DFT results

Al₀.₉₃₇₅Ga₀.₀₆₂₅As/Al₀.₇₅Ga₀.₂₅As, pseudomorphic on GaAs(001); HSE06 + spin-orbit coupling; electron barrier from the first layer into the second 0.105 eV; hole barrier from the first layer into the second -0.113 eV; calculated first layer's gap 1.968 eV; calculated second layer's gap 1.961 eV
Si₀.₇₅Ge₀.₁₂₅Sn₀.₁₂₅/Ge₀.₉₆₈₇₅Sn₀.₀₃₁₂₅, pseudomorphic on Ge(001); HSE06 + spin-orbit coupling; electron barrier from the first layer into the second 0.350 eV; hole barrier from the first layer into the second -0.420 eV; calculated first layer's gap 0.684 eV; calculated second layer's gap 0.614 eV
GaAs0.1875P0.8125/In0.0625Al0.9375P on GaAs0.1875P0.8125(001); HSE06 + spin-orbit coupling; electron barrier from the first layer into the second -0.551 eV; hole barrier from the first layer into the second 0.650 eV; calculated first layer's gap 2.120 eV; calculated second layer's gap 2.219 eV
In₀.₉₃₇₅Ga₀.₀₆₂₅As₀.₁₂₅P₀.₈₇₅/InP, pseudomorphic on InP(001); HSE06 + spin-orbit coupling; electron barrier from the first layer into the second 0.054 eV; hole barrier from the first layer into the second 0.084 eV; calculated first layer's gap 1.246 eV; calculated second layer's gap 1.384 eV